DFT results

Formula & Space group & Case & Functional & Remark & Result & experiment \\
\hline
orthorhombic TiVSi4 & F222, #22 & at p = 6 GPa & PBEsol & - & mean density of states in a window of roughly ±0.2 eV centred on E_F 0.316 states/eV per atom & - \\
WReS4 & - & 2D form, in-plane uniaxial ε = +2%, ⊥ shortest lattice translation, other dimensions kept constant & PBE+rVV10L & - & work function 4.42 eV & - \\
Hg3SSe2 & Imm2 & - & Stillinger-Weber (force field) & - & volume 27.1 Å3/atom & - \\
orthorhombic NbMo & Cmmm, #65 & biaxially strained by -3% in the (001) plane & SCAN & - & mean density of states in a window of roughly ±0.2 eV centred on E_F 0.576 states/eV per atom; ⟨v_F⟩ 7.992 10⁵ m/s; strain-induced change in total energy 29.91 meV per atom; average in-plane stress (tensile positive) -10.13 GPa & - \\
monoclinic SnPtCo2O4 & C2/m, #12 & biaxially strained by +1.6% in the (001) plane & PET-OMAD-S (machine-learned potential) & - & strain-induced change in total energy 6.045 meV per atom; average in-plane stress (tensile positive) 5.549 GPa & - \\
hexagonal VB2 & P6_3/mmc, #194 & - & LDA & doubtful: it includes the strain energy of another functional's geometry & ΔH_f -0.69 eV/atom & VB2 (hexagonal, P6/mmm): formation enthalpy -203.8 kJ/mol (298 K) \\
tetragonal Ni6SiS2 & I4mm, #107 & cell parameters taken from Ni6SiSe2 & r2SCAN+rVV10 & - & mean density of states in a window of roughly ±0.2 eV centred on E_F 0.608 states/eV per atom & - \\
hcp Y & P6_3/mmc, #194 & - & PBE & - & theoretical density 4.509 g/cm^3; mean nearest-neighbor separation 3.533 angstrom; cell length a 3.652 angstrom; length of lattice vector c 5.669 angstrom; mean distance d_avg of the 12 nearest atoms from the Y site 3.593 angstrom & density 4.47 g/cm³ (hcp, 293 K), a = 3.647, c = 5.731 Å (α, hcp) \\